At the hybrid DFT (HSE06) level, the (100) surface plane of AgSbS2 [Pnma] (slab thickness = 6.2 Å) shows an ionization potential of 6.05 eV.